Formula	System	Theory	Remark	Layer-averaged cation Bader charge (cation layer 1) [e]	Layer-averaged cation Bader charge (cation layer 2) [e]	Layer-averaged cation Bader charge (cation layer 3) [e]	Layer-averaged cation Bader charge (cation layer 4) [e]	Layer-averaged cation Bader charge (cation layer 5) [e]	Layer-averaged cation Bader charge (cation layer 6) [e]
short-circuited ZrN(111)/GaN(0001)/ZrN(111) capacitor with a wurtzite film and Zr-terminated electrodes	8 cation planes thick, rock-salt ZrN strained to fit the film, abrupt single-domain model, planes counted from the interface that the polarization points away from	r²SCAN+rVV10	not checked against measurements	1.53	1.61	1.61	1.62	1.62	1.62
parallel-plate capacitor of wurtzite-type Al0.67Sc0.33N(0001) with both Al(111) plates grounded	16 cation planes thick, ordered alloy with zigzag chains of the rarer cation, fcc Al strained to fit the film, abrupt single-domain model, planes counted from the interface that the polarization points away from	r²SCAN+rVV10	not checked against measurements; an electrode reconstructed	2.22	2.23	2.23	2.23	2.23	2.23
short-circuited NiSi2(111)/Al0.75Y0.25N(0001)/NiSi2(111) capacitor with a wurtzite film and Si-terminated electrodes	8 cation planes thick, ordered alloy with zigzag chains of the rarer cation, fluorite-type NiSi2 strained to fit the film, abrupt single-domain model, planes counted from the interface that the polarization points away from	r²SCAN+rVV10	not checked against measurements	2.28	2.28	2.28	2.28	2.28	2.28
a shorted capacitor of tetragonal (P4mm) PbTiO3 (001) between Pt(001) electrodes	17 cation planes thick, ending in PbO, at -2% biaxial strain, fcc Pt strained to fit the film, abrupt single-domain model, planes counted from the interface that the polarization points away from	r²SCAN+rVV10	not checked against measurements	1.46	2.27	1.43	2.27	1.43	2.27
shorted FeCAP made of (001)-oriented Pca21 Hf0.5Zr0.5O2 and W(110) electrodes	8 cation planes thick, ordered alloy, bcc W strained to fit the film, abrupt single-domain model, polarization counted from cubic fluorite, with W in place of all the outermost cations and 1 O added for each outermost cation at its top interface, polarized away from the top interface, planes counted from the interface that the polarization points away from	r²SCAN+rVV10	not checked against measurements; the film became distorted at an interface	2.44	2.68	2.67	2.67	2.67	2.67
shorted FeCAP made of (111)-oriented Pca21 Hf0.5Zr0.5O2 and Ru(0001) electrodes	6 cation planes thick, ordered alloy, hcp Ru strained to fit the film, abrupt single-domain model, polarization counted from cubic fluorite, polarized from bottom to top, with one added O atom just under cation plane 2 from the bottom (by its place in the cubic fluorite), one per 45 Å², neutral cell, planes counted from the interface that the polarization points away from	r²SCAN+rVV10	not checked against measurements; the defect is spread over several sites	2.61	2.67	2.67	2.67	2.67	2.53
P4mm PbTiO3(001) ferroelectric capacitor with RuO2-terminated SrRuO3(001) top and bottom electrodes in short circuit	17 cation planes thick, ending in PbO, cubic perovskite SrRuO3 strained to fit the film, abrupt single-domain model, with Ba in place of all the outermost cations at its top interface, polarized away from the top interface, planes counted from the interface that the polarization points away from	r²SCAN+rVV10	not checked against measurements	1.57	2.28	1.44	2.31	1.44	2.31
P4mm BaTiO3(001) ferroelectric capacitor with IrO2-terminated SrIrO3(001) top and bottom electrodes in short circuit	17 cation planes thick, ending in BaO, cubic perovskite SrIrO3 strained to fit the film, abrupt single-domain model, planes counted from the interface that the polarization points away from	r²SCAN+rVV10	not checked against measurements	1.57	2.30	1.56	2.30	1.56	2.30
a shorted capacitor of tetragonal (P4mm) BaTiO3 (001) between Al(001) electrodes	16 cation planes thick, ending in TiO2 below and BaO above, fcc Al strained to fit the film, abrupt single-domain model, polarized toward the top interface, polarity named as it started, planes counted from the interface that the polarization points away from	r²SCAN+rVV10	not checked against measurements; the film lost most of its polarization as it relaxed; an electrode reconstructed	2.02	1.56	2.26	1.56	2.27	1.56
short-circuited metal-ferroelectric-metal capacitor with (001)-oriented Pca21 Hf0.5Zr0.5O2 and RhAl(110) electrodes	8 cation planes thick, ordered alloy, CsCl-type RhAl strained to fit the film, abrupt single-domain model, polarization counted from cubic fluorite, planes counted from the interface that the polarization points away from	r²SCAN+rVV10	not checked against measurements	2.52	2.67	2.67	2.67	2.67	2.67
(001)-oriented ferroelectric BaTiO3 film (P4mm) sandwiched between short-circuited rhodium-terminated RhAl(001) electrodes	17 cation planes thick, ending in TiO2, CsCl-type RhAl strained to fit the film, abrupt single-domain model, planes counted from the interface that the polarization points away from	r²SCAN+rVV10	not checked against measurements; the electrode is strained by up to 5.7%	2.17	1.57	2.29	1.56	2.29	1.56
shorted FeCAP made of (111)-oriented Pca21 HfO2 and Ru(0001) electrodes	6 cation planes thick, hcp Ru strained to fit the film, abrupt single-domain model, polarization counted from cubic fluorite, planes counted from the interface that the polarization points away from	r²SCAN+rVV10	not checked against measurements	2.57	2.66	2.66	2.66	2.66	2.51
a shorted capacitor of polar (Pca21) Hf0.5Zr0.5O2 (001) between CoAl(110) electrodes	8 cation planes thick, ordered alloy, CsCl-type CoAl strained to fit the film, abrupt single-domain model, polarization counted from cubic fluorite, planes counted from the interface that the polarization points away from	r²SCAN+rVV10	not checked against measurements; the electrode is strained by up to 6.9%	2.54	2.67	2.67	2.67	2.67	2.67
a shorted capacitor of tetragonal (P4mm) PbTiO3 (001) between Al(001) electrodes	17 cation planes thick, ending in PbO, fcc Al strained to fit the film, abrupt single-domain model, planes counted from the interface that the polarization points away from	r²SCAN+rVV10	not checked against measurements	1.30	2.28	1.43	2.29	1.43	2.29